Calculated properties

## Y3Cu2Zn7 [R-3m]
DFT (r2SCAN) results
shortest Cu–Zn bond length: 2.53 Å
Zn–Zn nearest-neighbor distance: 2.63 Å
shortest Y–Cu bond length: 3.07 Å
shortest Y–Zn bond length: 3.08 Å

## EuPuN2 [R-3m]
DFT (r2SCAN) results
shortest Pu–N bond length: 2.41 Å
shortest Eu–N bond length: 2.61 Å

## TaMnAl [R-3m]
DFT (r2SCAN) results
Mn–Mn nearest-neighbor distance: 2.41 Å
shortest Mn–Al bond length: 2.47 Å
Al–Al nearest-neighbor distance: 2.50 Å
shortest Ta–Mn bond length: 2.90 Å
shortest Ta–Al bond length: 2.92 Å

## Na3ThBr7 [Cm]
r²SCAN+rVV10 results
shortest Na–Br bond length: 2.86 Å
shortest Th–Br bond length: 2.90 Å

## ZrTe2 [C2/m]
r²SCAN+rVV10 results
shortest Zr–Te bond length: 2.86 Å

## Y12Zn6Sn [Im-3]
DFT (r2SCAN) results
Zn–Zn nearest-neighbor distance: 2.44 Å
shortest Y–Zn bond length: 2.79 Å
shortest Y–Sn bond length: 3.52 Å

## Mg5Ga6 [P63/mcm]
DFT (r2SCAN) results
Ga–Ga nearest-neighbor distance: 2.62 Å
shortest Mg–Ga bond length: 2.78 Å

## WFe2Ni6 [C2/m]
DFT (r2SCAN) results
shortest Fe–Ni bond length: 2.46 Å
Ni–Ni nearest-neighbor distance: 2.49 Å
shortest W–Ni bond length: 2.52 Å

## K3CeU2S6 [C2/m]
r²SCAN+rVV10 results
shortest U–S bond length: 2.83 Å
shortest Ce–S bond length: 2.88 Å
shortest K–S bond length: 3.17 Å

## Mg5Ga4Al4 [I4/m]
DFT (r2SCAN) results
shortest Ga–Al bond length: 2.62 Å
shortest Mg–Ga bond length: 2.79 Å

## CsLiPbF6 [P312]
DFT (r2SCAN) results
shortest Li–F bond length: 2.06 Å
shortest Pb–F bond length: 2.08 Å
shortest Cs–F bond length: 3.00 Å

## Mg3Pd4Si [I4/mmm]
DFT (r2SCAN) results
shortest Mg–Pd bond length: 2.62 Å
shortest Pd–Si bond length: 2.62 Å

## YZrGa3 [Cmcm]
DFT (r2SCAN) results
Ga–Ga nearest-neighbor distance: 2.37 Å
shortest Zr–Ga bond length: 2.78 Å
shortest Y–Ga bond length: 3.08 Å

## C12H14CuN4O4 [Fdd2]
r²SCAN+rVV10 results
shortest N–H bond length: 1.03 Å
shortest C–H bond length: 1.09 Å
shortest C–O bond length: 1.25 Å
shortest C–N bond length: 1.33 Å
C–C nearest-neighbor distance: 1.40 Å
shortest Cu–O bond length: 1.93 Å

## CsRbNpO4 [I4mm]
r²SCAN+U results
shortest Np–O bond length: 1.90 Å
shortest Rb–O bond length: 3.02 Å
shortest Cs–O bond length: 3.04 Å

## TbMnInBr6 [P-31c]
r²SCAN+U+rVV10 results
shortest Mn–Br bond length: 2.70 Å
shortest Tb–Br bond length: 2.80 Å
shortest In–Br bond length: 3.23 Å